First-principles data

Within r2SCAN+rVV10 with HSE06 band edges, rhombohedral diyttrium carbide (10-14) deposited on tetragonal tungsten trioxide (001) (remark: this method failed a lab check: a barrier's change between two metals on one substrate) is found to have an n-type Schottky barrier of -0.614 eV and a p-type Schottky barrier of 2.28 eV. Within r2SCAN+rVV10 with HSE06 band edges, cubic silver(110) deposited on orthorhombic strontium pyroniobate (010) (remark: this method failed a lab check: a barrier's change between two metals on one substrate) is found to have an n-type Schottky barrier of 0.0878 eV and a p-type Schottky barrier of 3.96 eV. P-62m TaN(10-10) on P-3m1 La2O3(0001) was studied in r2SCAN+rVV10 with HSE06 band edges (remark: this method failed a lab check: a barrier's change between two metals on one substrate), where its n-type Schottky barrier equals 1.47 eV and its p-type Schottky barrier equals 3.80 eV. Within r2SCAN with HSE06 band edges, titanium in contact with CdZnTe2(110) (remark: this method failed a lab check: a barrier's change between two contacts on one III–V crystal; this method failed a lab check: a barrier's change between two nitrides or other such compounds on Si or Ge) is found to have an n-type Schottky barrier of 0.101 eV and a p-type Schottky barrier of 1.38 eV.